With r2SCAN+rVV10 on r2SCAN geometries, we obtain for cleavage on the (10-10) plane of O2Si in P3_121, no. 152 (α-quartz-type, split at a 0.61 Å interlayer spacing, exposing Si on one half and O on the other) (remark: not checked against measurements; may depend on the slab's thickness) an unrelaxed work of separation (both surfaces combined) of 6.65 J/m^2.
Calculations on a titanium–hafnium defect pair (Ti_Zr–Hf_Zr) in monoclinic O2Zr (defect charge -1, electron spin 1/2, point symmetry ~C1) with DD-PBE0 on HSE06 geometries yield an integrated spin density summed over all Hf sites of 0.00 electrons, an integrated spin density summed over all O sites of 0.08 electrons, an integrated spin density summed over all Ti sites of 0.90 electrons and an integrated spin density summed over all Zr sites of 0.03 electrons.
Calculations on an ordered monolayer of the carboxylic acid C13H26O2 (R-COOH → RCOO* + H*, R = dodecyl, H* on a surface anion) on bare tetragonal SrTiO3(001), SrO-ended (3.3 molecules per nm², 1 per cell) with BEEF-vdW on rev-vdW-DF2 geometries (remark: not checked against measurements) yield a SAM formation energy per molecule vs the unfunctionalized surface and gas-phase precursor (negative if exothermic) of -2.82 eV.
With PBEsol on r2SCAN geometries, we obtain for Co on Ir's site in IrO2 in P42/mnm (rich limits set by the pure elements or spontaneous vacancies, ignoring other compounds) (remark: not checked against measurements) a dissolution energy of Co from bulk Co (Ir-rich) of -0.36 eV and a dissolution energy of Co from bulk Co (O-rich) of -3.02 eV.
With HSE06 on r2SCAN geometries, we obtain for an O atom (bonded to 1 In, 1 Ga and 2 Zn; 2.74 Å from the defect) at interstitial H (charge -1; as H on metal; nearest metals Ga at 1.7 Å, Zn at 1.7 Å, Zn at 2.7 Å, Ga at 3.3 Å and Ga at 3.3 Å) in amorphous InGaZnO4 (remark: such values missed their lab check; a learned potential made the glass; usually not the lowest form at this charge; includes a lasting rearrangement of the glass) a ¹⁷O C_Q of 1.30 MHz.
Calculations on the gas-phase dissociative ionization e⁻ + V(NtBu)F3 → VF3⁺ + NtBu + 2 e⁻ with ωB97M-V//ωB97X-D3(BJ) (remark: not checked against measurements; the double hybrid and the other functionals disagree) yield a 0 K thermochemical threshold energy of 13.56 eV.
With PBEsol (partly with r2SCAN force constants) + T-matrix and Boltzmann transport, we obtain for interstitial H in zinc-blende ZnSe in F-43m (charge +1, no free-carrier scattering, 1e20 defects/cm³, 300 K, relaxation-time approximation) (remark: the same calculation in r2SCAN missed its lab check on dopants that give free carriers; the defect's scattering is probably a little low; rough, as an atom is too loosely held to be harmonic) a phonon frequency at 50% thermal conductivity accumulation of 1.5 THz and a phonon mean-free-path threshold below which 50% of heat conduction occurs of 57 nm.
Calculations on the aqueous cleavage of the Al-O bond of AlCl2(H2O)-OAl(OH)2(H2O) (a cluster model of Al2O3) by HF (3 further explicit waters, etchant at 1 mol/L, a path on which the metal first binds the new group) with ωB97M-V/SMD//B3LYP-D4 (remark: this method missed its lab check; includes the metal's uptake of water; the metal may hold too few waters; forms with a further bridge, which can be much lower, were left out) yield a Gibbs free energy of association of the separated reactants into the reactant complex at 25 °C of -41.1 kJ/mol, a relative Gibbs energy of TS1 (Al-F formation, 25 °C, separated reactants taken as zero) of -3.2 kJ/mol, an intermediate free energy referenced to the free reactants (bond not yet broken, entering group other than water bonded to the metal, 25 °C) of -58.5 kJ/mol, a free energy of the second transition state (Al–O bond breaking) relative to the isolated reactants at 25 °C of -22.4 kJ/mol and a Gibbs free energy change from the separated reactants to the product complex at 25 °C of -47.4 kJ/mol.
With ωB97M-V/SMD//B3LYP-D4 with 12 explicit outer waters and a learned potential's vibrations, we obtain for the aqueous conversion of [Ce(C2H5O7P2)(H2O)6] (dodecahedral, doublet, ligand bound by 2 phosphoryl O, protonated at alcohol O and phosphoryl O) to [Ce(C2H5O7P2)(H2O)6] (square antiprismatic, doublet, ligand bound by 2 phosphoryl O, protonated at alcohol O and phosphoryl O) (ligand, in any protonation state: 1-hydroxyethane-1,1-diphosphonate) (remark: not checked against measurements; unsure by about 10 kJ/mol) a standard free energy change ΔG° at 25 °C of 11.0 kJ/mol.
Calculations on the step along [011] on the (100) surface of Co in Fm-3m, no. 225 (no reconstruction, monolayer-high, from the (5 -1 1) vicinal surface with 6.1 Å wide terraces) with LDA on rescaled PBEsol geometries (remark: the same calculation in r2SCAN+rVV10 missed its lab check) yield a formation energy per step-edge period of 225 meV and a step formation energy β per unit length of 92.7 meV/Å.
With PBEsol on HSE06 geometries, we obtain for ruthenium in an interstitial position in wurtzite GaN in P6_3mc, no. 186 (charge +1, spin 1/2, about Cs symmetry, nucleus: Ga with 4 N at 1.83 to 2.08 Å and 1 Ru at 2.28 Å, 2.28 Å from the atom with the most spin) (remark: this charge is never the stable one; the isotropic part lacks core polarization) a ⁶⁹Ga isotropic hyperfine coupling of -28.1 MHz and a dipolar hyperfine coupling T(⁶⁹Ga) (A∥ = A_iso + 2T) of 0.96 MHz.
With HSE, we obtain for N migration by the vacancy mechanism in zinc-blende InP in F-43m (path: the lowest for long-range travel, on P's site, paired with a vacancy of P, charge -1) (remark: a rival form or path lies close; the same calculation in r2SCAN missed its lab check) a lowest principal value of the elastic dipole difference, saddle point minus orientation-averaged ground state (positive = expansive) of -7.3 eV, a middle eigenvalue of ΔP = P_saddle − ⟨P_ground state⟩, with ⟨ ⟩ the average over orientations (positive for lattice expansion) of 5.9 eV and a largest principal value of the saddle-point elastic dipole tensor relative to the orientationally averaged ground-state dipole tensor (positive for lattice expansion) of 12.8 eV.
Calculations on a C atom (bonded to 3 H and C) of intact adsorbed EtSH on hydroxylated wurtzite ZnO(0001) (5.6 bridging OH/nm²) (areal coverage of 0.92 per square nanometer) with r2SCAN on r2SCAN+rVV10 geometries (remark: the slab has an unscreened polarization field; at best metastable, as a reacted form is lower; a bond of the surface opens) yield a Bader charge on C in the ground state of 0.04 e, a Bader atomic charge q(C) in the core-hole final state, hole charge counted of -1.12 e and an adsorbate's uptake of Bader electrons in response to core ionisation (overstates the charge transfer) of 0.14.
Calculations on atomic O adsorbed on Rh(211) precovered with 1.7 (MeCp) per nm² (1.78 nm² cell) with RPBE//rev-vdW-DF2 (remark: the same calculation in rev-vdW-DF2 missed its lab check on clean surfaces; the layer has a lower arrangement that the search missed) yield an energy of formation from H2O(g) and H2(g) of 0.43 eV.
With transition-state theory on PBEsol with r2SCAN+rVV10's prefactor, we obtain for the Zr monomer at an A step (square microfacet) on Al(111) (remark: the same calculation in r2SCAN+rVV10 missed its lab check on barriers; the adatom is metastable, as it's lower once it enters or rearranges the surface) an on-terrace surface-diffusion hopping rate per path at 25 °C of 5.4e+09 s⁻¹, an on-terrace surface-diffusion hopping rate per path at 100 °C of 1.8e+10 s⁻¹ and an on-terrace surface-diffusion hopping rate per path at 250 °C of 6.9e+10 s⁻¹.
With r²SCAN, we obtain for Zr at the Σ13 symmetric tilt grain boundary of fcc Cu with boundary plane (431) and tilt axis [-111] (Cu substitutional site, 1.6 Å off the boundary plane, 1 solute/0.98 nm²) (remark: this method missed its lab check) a solute binding energy relative to a substitutional site in bulk Cu, negative if bound of -1.14 eV.
With RPBE, we obtain for diffusion of the S_N-V_N complex in WC-type NTa (path: the lowest for long-range travel within one plane) (remark: a rival form or path lies close; not checked against measurements) a ΔV_m (> 0 if the migration barrier rises under compression) of 2.6 Å3, a rate of change of the diffusion barrier with equibiaxial tensile strain in the (001) plane of -78 meV/%, a min. dE_m/dε over orientations (uniaxial stress ∥ [100], tensile ε > 0) of -64 meV/% and a largest (most positive) strain coefficient of the migration energy among orientations, under uniaxial tension along [100] of 45 meV/%.
Calculations on RuSi in Pm-3m (in biaxial tension in (110), equal strains in the plane, free along its normal) with r²SCAN (remark: run without spin, though a magnetic state lies lower at the highest stress) yield a strain energy at 0.8% biaxial strain of 2.0 meV per atom, a strain energy at 2% biaxial strain of 12.1 meV per atom and a strain energy at 4% biaxial strain of 46.7 meV per atom.
Calculations on Si at the Ga site near the Si3N4-on-Al0.25Ga0.75N polar-face interfaces (5.8 Å into the Al0.25Ga0.75N from interface 1, the metal face, (0001), of Al0.25Ga0.75N against Si3N4, at a site bonded to 4 N, Fermi level at the VBM of Al0.25Ga0.75N, against Si and α-Ga) with r²SCAN (remark: one site in one model; not checked against measurements) yield an E_form(q = +1) of -2.86 eV.
Calculations on Zn diffusion along the coincidence interface of Ru(0001) with O-terminated α-quartz SiO2(0001) (commensurate 13:4 interface supercell, rotated 13.9°, SiO2 strained -0.9%/-0.9%) with r²SCAN (remark: this method missed its lab check; an idealized interface; metastable, as the host can rebuild around the defect) yield a migration activation energy E_m of interstitial(cy) Zn parallel to [2-1-10] of 1.22 eV and a migration activation energy E_m of interstitial(cy) Zn parallel to [01-10] of 1.22 eV.
Calculations on an O atom (bonded to 1 In, 1 Ga and 1 Zn; 3.67 Å from the defect) at an O vacancy (charge +2; the missing O was bonded to 1 In and 2 Ga; nearest metals In at 1.9 Å, Ga at 2.5 Å, Ga at 2.6 Å, Ga at 3.0 Å and Ga at 3.3 Å) in amorphous In-Ga-Zn-O (In:Ga:Zn = 2:3:1) with HSE06 on r2SCAN geometries (remark: such values missed their lab check; a learned potential made the glass) yield a ¹⁷O C_Q of 5.17 MHz.
Calculations on the reaction O-H* + Ti(NMe2)4 → O-Ti(NMe2)3* + HNMe2 (first ligand exchange) on hydroxylated MgO(111), with 13.1 bridging OH per nm² (calculated in a cell of 0.91 square nanometers) with transition-state theory on rev-vdW-DF2//r2SCAN+rVV10 (remark: r2SCAN+rVV10 missed its lab check on barriers; a higher saddle may lie on the way; crowded by its periodic images) yield a log10 of the rate constant (s⁻¹) for reaction from the adsorbed state at 100 °C of 2.8, a log10 of the rate constant (s⁻¹) for reaction from the adsorbed state at 200 °C of 5.0, a log10 of the rate constant (s⁻¹) for reaction from the adsorbed state at 300 °C of 6.3 and a log10 of the rate constant (s⁻¹) for reaction from the adsorbed state at 400 °C of 7.3.
Calculations on zinc-doped GaP (F-43m) with a dopant concentration of 3.9×10²⁰ atoms/cm³ (1.56% of the gallium replaced) (neutral dopants on a regular lattice, r2SCAN cell of the dopant-free crystal, SOC off) with LAK on r2SCAN geometries (remark: not checked against measurements) yield a M_rms·V_cell for dopant scattering of holes (q = 0.50 Å⁻¹, states 0.20 eV from E_v) of 40 eV Å³.
Calculations on the bond scission of adsorbed (CH3)3CNH2 that gives CH3C(CH2)(CH3)NH2* and H* on platinum (111) with rev-vdW-DF2 (remark: not checked against measurements) yield a ΔE_rxn (species adsorbed separately) of -0.07 eV.
Calculations on an In atom (with a share of the trapped electrons; neighbours O at 2.11, 2.12 and 2.17 Å; nearest metal In at 2.90 Å; 3.02 Å from the defect) at interstitial H (charge -1; as a hydroxyl; nearest metals Ga at 2.4 Å, In at 2.5 Å, In at 2.8 Å, In at 3.0 Å and In at 3.6 Å) in amorphous In-Ga-Zn-O (In:Ga:Zn = 3:2:1) with LAK ΔSCF on r2SCAN geometries (remark: not checked against measurements; a learned potential made the glass; it may ionize in a larger cell; metals trap two of the electrons, and in HSE06 such forms are almost never as stable as charge +1; without the cell's charged background, about 0.2 eV higher per unit of positive charge) yield an In 3d core-level binding energy shift relative to the In average in the defect-free film of -0.86 eV.
Calculations on an O atom (bonded to 3 In and 1 Zn; 3.44 Å from the defect) at interstitial H (charge -1; as H on metal; nearest metals In at 1.9 Å, In at 2.0 Å, In at 2.2 Å, In at 3.0 Å and Zn at 3.3 Å) in amorphous InZnO_x (In/Zn = 2/1) with LAK on r2SCAN geometries (remark: such values missed their lab check; a learned potential made the glass; usually not the lowest form at this charge; includes a lasting rearrangement of the glass) yield a ¹⁷O C_Q of 2.66 MHz.
Calculations on cobalt in an interstitial position in cubic AsB in F-43m, no. 216 (defect charge +1, spin moment 2 μ_B, concentration 1·10²⁰ cm⁻³, neglecting scattering by free electrons and holes) with r2SCAN + T-matrix and Boltzmann transport (remark: this method missed its lab check on dopants that give free carriers; leaves out scattering by the defect's spin or reorientation) yield an average phonon-defect relaxation rate 1/τ at 1.5 THz, force-constant change only of 0.061 ns⁻¹, an average phonon-defect relaxation rate 1/τ at 2 THz, force-constant change only of 0.22 ns⁻¹, an average phonon-defect relaxation rate 1/τ at 3 THz, force-constant change only of 1.7 ns⁻¹, an average phonon-defect relaxation rate 1/τ at 4 THz, force-constant change only of 17 ns⁻¹, an average phonon-defect relaxation rate 1/τ at 6 THz, force-constant change only of 74 ns⁻¹ and an average phonon-defect relaxation rate 1/τ at 8 THz, force-constant change only of 68 ns⁻¹.
Calculations on a free-standing 0.7 nm thick (01-11) film of NTa2 in P-3m1, no. 164 (9 atomic planes, Ta termination top and bottom, bulk-truncated d_12(Ta–N) = 0.18 Å, 300 K, I ∥ [2-1-10]) with PBEsol on rescaled r2SCAN geometries (remark: not checked against measurements) yield a ballistic conductance per unit width at E − E_F = -0.2 eV of 3.98 G₀/nm, a ballistic conductance per unit width at E − E_F = -0.1 eV of 4.34 G₀/nm, a ballistic conductance per unit width at E − E_F = +0.1 eV of 3.65 G₀/nm and a ballistic conductance per unit width at E − E_F = +0.2 eV of 4.19 G₀/nm.
With r²SCAN, we obtain for a titanium–scandium defect pair (Ti_Hf–Sc_Hf) in ordered Hf0.5Zr0.5O2 in Pc, no. 7 (polar orthorhombic phase, Hf and Zr in alternate (001) planes, charge -1, atom: Ti with 7 O at 1.83 to 2.44 Å, part of the defect) a ground-state Bader charge of Ti of 2.31 e.
Calculations on an ordered monolayer of the phosphonic acid C6H7O3P (R-PO(OH)2 → RPO3* + H2, R = phenyl) on unmodified RuAl (110) surface (3.99 molecules/nm², 2 per cell) with BEEF-vdW on rev-vdW-DF2 geometries (remark: not checked against measurements; r2SCAN+rVV10's magnetism here may be an artefact) yield a SAM formation energy per molecule vs the unfunctionalized surface and gas-phase precursor (negative if exothermic) of -1.84 eV and a φ (uncoated substrate) of 4.91 eV.
Calculations on the reaction Si-C + CH3OH → Si-OCH3 + H-C of one molecule with one Si-C bond in Si32C16O48H32 supercell representing OSG (SiCOH) with one CH2 bridge per three oxygen bridges (at a typical Si–C linkage of 1.85 Å, target Si bonded to 2 O and 2 C, leaving C to 2 H and 2 Si, with Si–C–X angles of 109°, 109° and 110°) with r2SCAN+rVV10 (remark: this method missed its lab check on reaction energies; the glass is a bond-switching model) yield an energy of reaction from the separated gas molecule and glass, negative when energetically favored of 0.05 eV.
With a collision-limit estimate on CCSD(T)//PBE0-D3(BJ), we obtain for the gas-phase reaction AlMeCl2(PMe3) → AlMeCl2 + PMe3 (remark: not checked against measurements) a log10 of the upper-bound first-order rate constant (s⁻¹) in the high-pressure limit at 200 °C of 5.3, a log10 of the upper-bound first-order rate constant (s⁻¹) in the high-pressure limit at 300 °C of 7.6 and a log10 of the upper-bound first-order rate constant (s⁻¹) in the high-pressure limit at 400 °C of 9.3.